crystal & space group & system & functional & remark & result \\
\hline
BaAu3Ni2 & P6/mmm & - & DFT (r2SCAN) & - & lowest optical phonon frequency at Γ (imaginary shown as negative) 67.58 cm^-1 \\
intermetallic PtCoCu2Al6 & No. 156 & - & MACE-MPA-0 (machine-learned potential) & - & lowest optical phonon frequency at Γ (imaginary shown as negative) 80.24 cm^-1 \\
LuGa2 & P6/mmm & - & PET-MAD-S 1.6 (machine-learned potential) & doubtful: it relaxed to a cell whose proportions differ from the given one's by over 8% & lowest optical phonon frequency at Γ (imaginary shown as negative) 27.68 cm^-1 \\
LiBiOSe & P4/nmm & - & SevenNet-l3i5 (machine-learned potential) & - & lowest optical phonon frequency at Γ (imaginary shown as negative) 29.13 cm^-1 \\
intermetallic NbRu5CuAl5 & No. 119 & - & DFT (PBEsol) & - & lowest optical phonon frequency at Γ (imaginary shown as negative) 112.9 cm^-1 \\
FeAg8 & I4/mmm & - & PET-OMat-S (machine-learned potential) & - & lowest optical phonon frequency at Γ (imaginary shown as negative) 79.08 cm^-1 \\
Hg2PbSeTe2 & No. 156 & - & SevenNet-0 (machine-learned potential) & - & lowest optical phonon frequency at Γ (imaginary shown as negative) 14.61 cm^-1 \\
GaAlPAs & Pmm2 & - & DFT (PBEsol) & - & lowest optical phonon frequency at Γ (imaginary shown as negative) 93.99 cm^-1; relative permittivity ε_r (electronic contribution, averaged over directions) 10.39; mean long-wavelength refractive index 3.223 \\
BaNb6O16 & Amm2 & - & MACE-MPA-0 (machine-learned potential) & - & lowest optical phonon frequency at Γ (imaginary shown as negative) -266.9 cm^-1 \\
ZnMg5S2Te4 & No. 8 & - & PET-OMat-S (machine-learned potential) & - & lowest optical phonon frequency at Γ (imaginary shown as negative) 36.19 cm^-1 \\
LaAu4Ag & F-43m & - & PET-OMat-S (machine-learned potential) & - & lowest optical phonon frequency at Γ (imaginary shown as negative) 38.26 cm^-1 \\
copper hafnium phosphide Cu2HfP2 & No. 164 & ε_biax = -0.5% in the (0001) plane & DFT (PBEsol) & - & lowest optical phonon frequency at Γ (imaginary shown as negative) 117.1 cm^-1 \\